r2SCAN+rVV10 gives amorphous Se49Ge25Ga20As6 (remark: a learned potential made the glass; this method failed its lab check; its conductivities tend to be low) a harmonic (Allen-Feldman) thermal conductivity at 600 K of 0.226 W/(m·K).

r2SCAN+rVV10 predicts that amorphous Se20Si30Te50 (remark: a learned potential made the glass; this method failed its lab check; its conductivities tend to be low) has a harmonic (Allen-Feldman) thermal conductivity at 100 K of 0.107 W/(m·K), a harmonic (Allen-Feldman) thermal conductivity at 150 K of 0.113 W/(m·K), a harmonic (Allen-Feldman) thermal conductivity at 200 K of 0.117 W/(m·K), a harmonic (Allen-Feldman) thermal conductivity at 250 K of 0.119 W/(m·K), a harmonic (Allen-Feldman) thermal conductivity at 400 K of 0.121 W/(m·K) and a harmonic (Allen-Feldman) thermal conductivity at 500 K of 0.122 W/(m·K).